DFT results

Crystal; Case; Theory; Remark; log10 of the gas-surface reaction rate per available site (s⁻¹) at a reactant partial pressure of 1 Torr and 100 °C; log10 of the gas-surface reaction rate per available site (s⁻¹) at a reactant partial pressure of 1 Torr and 200 °C; log10 of the gas-surface reaction rate per available site (s⁻¹) at a reactant partial pressure of 1 Torr and 300 °C; log10 of the gas-surface reaction rate per available site (s⁻¹) at a reactant partial pressure of 1 Torr and 400 °C
(101) surface of α-cristobalite SiO2 with 4.9 Q³ silanols per nm²; "reaction B-O-H* + GaMe3 → B-O-GaMe2* + CH4 (next cycle's ligand exchange; following O-H* + BCl3 → O-BCl2* + HCl and then O-BCl2* + H2O → O-BCl(OH)* + HCl and then O-BCl(OH)* + H2O → O-B(OH)2* + HCl; the grafted B is bonded to one O of the surface), simulation box cross-sectional area: 1.63 nm2"; transition-state theory on RPBE//r2SCAN+rVV10; r2SCAN+rVV10 missed its lab check on barriers; -10.4; -8.2; -6.8; -5.7